Computed values

TaV₂Ru [No. 216] | DFT-PBEsol | average volume per atom: 14.1 Å³ per atom
CaAuLi [No. 44] | DFT-r2SCAN | average volume per atom: 21.9 Å³ per atom